Computed values

| compound | case | functional | remark | quadrupole coupling C_Q of ¹⁷O [MHz] |
|---|---|---|---|---|
| amorphous oxide of In and Ga in the atomic ratio 3:1 | O atom (bonded to 3 In and 1 Ga; 3.29 Å from the defect) at an O vacancy (charge 0; the missing O was bonded to 3 In; nearest metals In at 1.6 Å, In at 2.2 Å, In at 2.6 Å, In at 2.8 Å and Ga at 3.0 Å) | HSE06 on r2SCAN geometries | such values missed their lab check; a learned potential made the glass | -1.54 |
| amorphous Ga-Zn oxide (Ga:Zn = 1:1) | O atom (bonded to 1 Ga and 2 Zn at 1.84 to 1.96 Å), defect-free, quenched sample 3 | HSE06 on r2SCAN geometries | such values missed their lab check; a learned potential made the glass | 3.63 |